{"formula": "CHCHC(CHC)CHCH adsorbed on the Co (0001) facet", "xc": "rev-vdW-DF2", "minimum adsorbate–surface C–Co distance [Å]": 1.82, "longest C-C bond length in the adsorbate [Å]": 1.46}